Q: What does PBEsol give for Fe$_{6}$MnPd in Pmm2, No. 25?
A: The net magnetic moment μ is 2.1 μB/atom.

Task: estimate the r2SCAN result for Co$_{2}$O$_{3}$Sr in Cmmm, No. 65 (strained +3.38% in shear between [001] and [010]) (remark: doubtful).
Answer: net magnetic moment μ 0.4 μB/atom

Task: estimate the PBEsol result for alpha-nickel molybdate (+0.8% (100) biaxial strain).
Answer: net magnetic moment μ 0.3 μB/atom

Task: estimate the PBEsol result for CoPd$_{5}$ in P$\bar{6}$2m, No. 189 (120° spiral spin structure).
Answer: net magnetic moment μ 0.0 μB/atom

Q: What does PBEsol give for Fe$_{2}$HfPd$_{9}$ in P4/mmm, No. 123?
A: The net magnetic moment μ is 0.7 μB/atom.

Task: estimate the PBEsol result for Fe$_{5}$Ga$_{4}$Mn in P4/mmm, No. 123.
Answer: net magnetic moment μ 0.4 μB/atom

Task: estimate the MS-B86bl result for MnPt2Li in Fm-3m (remark: not the ground state).
Answer: net magnetic moment μ 1.1 μB/atom

Task: estimate the mBEEF result for Co$_{3}$Ir$_{3}$W$_{2}$ in P$\bar{6}$m2, No. 187.
Answer: net magnetic moment μ 0.4 μB/atom

Q: What does optB88-vdW give for MnNa$_{2}$Se$_{4}$Si in P$\bar{4}$, No. 81?
A: The net magnetic moment μ is 0.0 μB/atom.

Q: What does r2SCAN+D3(BJ) give for Re$_{2}$S$_{4}$Te$_{2}$V in P3m1, No. 156?
A: The net magnetic moment μ is 0.2 μB/atom.

Q: What does PBE0 give for trirutile copper(II) tantalate?
A: The net magnetic moment μ is 0.1 μB/atom.

Q: What does PBEsol give for Co$_{6}$NbNi$_{5}$ in Cmmm, No. 65?
A: The net magnetic moment μ is 0.8 μB/atom.

Task: estimate the TASK result for Sr2OsBiO6 in R-3.
Answer: net magnetic moment μ 0.3 μB/atom

Task: estimate the r2SCAN result for FeHf$_{2}$N in P6$_{3}$/mmc, No. 194.
Answer: net magnetic moment μ 0.3 μB/atom

Task: estimate the PBEsol result for Rh3Ni in R-3m.
Answer: net magnetic moment μ 0.2 μB/atom

Q: What does PBEsol give for AuFe$_{2}$NW in P4/mmm, No. 123 (remark: not the ground state)?
A: The net magnetic moment μ is 0.9 μB/atom.

Task: estimate the PBEsol result for In$_{3}$O$_{6}$Sn$_{2}$Ti in C2/m, No. 12 (C2/m chemical order, 67% hetero-pairs).
Answer: net magnetic moment μ 0.1 μB/atom

Task: estimate the PBEsol result for CoCu$_{3}$Fe$_{2}$ in Pm, No. 6.
Answer: net magnetic moment μ 1.1 μB/atom

Q: What does rVV10 give for C$_{16}$Co$_{2}$F$_{24}$Se$_{8}$ in P$\bar{1}$, No. 2?
A: The net magnetic moment μ is 0.0 μB/atom.

Q: What does HSE06 give for CoMnNi$_{3}$Pt$_{4}$ in Imm2, No. 44 (+2% (001) biaxial strain)?
A: The net magnetic moment μ is 1.1 μB/atom.

Task: estimate the r2SCAN result for dicobalt germanide in Pnma, No. 62.
Answer: net magnetic moment μ 0.5 μB/atom

Q: What does PBEsol give for NRu$_{2}$Zr in P4/nmm, No. 129 (using the ZrNb$_{2}$N cell parameters)?
A: The net magnetic moment μ is 0.1 μB/atom.

Task: estimate the WC result for H$_{6}$MnNaPb in F$\bar{4}$3m, No. 216.
Answer: net magnetic moment μ 0.2 μB/atom

Q: What does r2SCAN give for Co$_{4}$CuMo in I422, No. 97?
A: The net magnetic moment μ is 0.9 μB/atom.